Computed values

hafnium tungstate [C2/c] by r2SCAN+U -> calculated band gap 3.8 eV
Na2CuAuO4 [P2/m] by r2SCAN+U -> magnetic moment 0.0 μB/atom
scandium nickel borocarbide [I4/mmm], temperature: 300 by PET-MAD, anharmonic (SCPH), static frequency at 300 K, on a structure that the potential relaxed and DFT didn't -> static frequency of the lowest optical mode at Γ at 300 K by SCPH in a learned potential 162 cm⁻¹
MoTc4Si3 [C2/m] by r2SCAN -> spread of the superconducting gap over the Fermi surface in r2SCAN, with any correction for spin-orbit coupling 43 %, London penetration depth without defects in r2SCAN, with any correction for spin-orbit coupling 106 nm, coherence length without defects in r2SCAN, with any correction for spin-orbit coupling 9 nm, product of λ and the phonons' mean square energy in r2SCAN, with any correction for spin-orbit coupling 439 meV², logarithmic mean energy of the phonons that couple in r2SCAN, with any correction for spin-orbit coupling 16.3 meV
lithium niobite [P6_3/mmc] by r2SCAN+rVV10 -> shear modulus 116 GPa, Young's modulus 284 GPa
SrI2·6H2O [P321] by r2SCAN+rVV10 -> bulk modulus 21 GPa
Na5Ca3Pd [P-62m], (10-10) surface by r2SCAN -> work function 2.8 eV
Dy2Ni2Pb [P4/mbm] by phonons alone in r2SCAN, at 300 K -> mean free path of electrons at 300 K in r2SCAN 5.8 nm